First-principles data

| Compound | System | Functional | Remark | Adsorbed-product state energy with respect to the isolated reactants [eV] | ΔE_rxn (separated reactants → separated products) [eV] | Energy of the separated products relative to the separated reactants, with surface annealing [eV] | Energy of desorption of the volatile product [eV] |
|---|---|---|---|---|---|---|---|
| amorphous Ta2O5 surface with an OH density of 4.7 nm⁻² | reaction O-H* + HfCp2Me2 → O-Hf(C5H5)Me2* + CpH (HfCp2Me2 = bis(cyclopentadienyl)dimethylhafnium), 1.27 nm² surface unit cell | ωB97M-V//r²SCAN+rVV10 | not checked against measurements; one patch of a glass that a learned potential made; the slab has a lower form | -1.28 | -0.48 | -0.67 | 0.79 |